Simulation summary

[DFT-r2SCAN] potassium tantalate in R-3, (11-20) slab, 5.4 Å film: IP = 6.2 eV
[DFT-PBEsol] CrAl in P4/nmm, (001) surface, 11.6 Å film: surface energy = 1.3 J/m²
[HSE06+D3(BJ)] Ta2Se in P4/nmm, Au_Ta (14-fold site), 1 in 16: average DOS within approximately ±0.4 eV of the Fermi level = 0.442 states/eV per atom
[AM05] Hf2CN4 in P-3m1, Bi substituting for Hf, 1 in 8 (remark: doubtful: the moment doesn't fit the electron count, so bands are partly filled on this k-mesh): cell spin magnetic moment = 0.840 μ_B, highest spin moment of any atom = 0.103 μ_B